First-principles data

AuScZnZr [P4mm], Mn on the Zr site, 1 in 8
functional: DFT (r2SCAN)
density of states within about 0.4 eV of the Fermi energy: 0.736 states/eV per atom
spin polarization around the Fermi energy: -1.42 %
M_tot per cell: 4.717 μ_B
largest atomic spin magnetic moment: 4.135 μ_B

TaNb15C8 [Cm]
functional: DFT (r2SCAN)
density of states within about 0.4 eV of the Fermi energy: 0.363 states/eV per atom

HfRu3C [Pm-3m], Ta substituting for Hf, 1 in 8
functional: hybrid DFT (HSE06)
density of states within about 0.4 eV of the Fermi energy: 0.213 states/eV per atom

Co2AlSi2 [P-3m1], Mo substituting for Co, 16.7% Mo
functional: WC
density of states within about 0.4 eV of the Fermi energy: 0.526 states/eV per atom